Calculated properties

Q: What does r2SCAN give for an O atom (bonded to 1 In, 1 Ga and 1 Zn at 1.83 to 2.07 Å) (the lower in coupling of 2 such) in amorphous InGaZnO4 quenched at 270 K/ps (undefected host, quenched structure no. 1) (remark: such values missed their lab check; a learned potential made the glass)?
A: The ¹⁷O NMR quadrupolar coupling parameter C_Q is -5.73 MHz and the quadrupolar asymmetry parameter η_Q is 0.81.

Q: What does rev-vdW-DF2 give for an ordered monolayer of the aminosilane C8H21NSi (O-H* + R-SiMe2(NMe2) → O-SiMe2R* + HNMe2, R = butyl) on (101) face of α-cristobalite (SiO2) bearing 4.9 single silanol groups per square nanometre (molecular coverage 2.45 nm⁻², 2 per periodic cell) (remark: this kind of calculation missed its lab check)?
A: The monolayer thickness d between the uppermost atoms of the uncoated substrate and of the molecules, neglecting H is 4.7 Å.